DFT results

| compound | space group | theory | Curie Weiss temperature [K] |
|---|---|---|---|
| Ba₃SrIr₂O₉ | P3̄m1, trigonal | r²SCAN | 553 |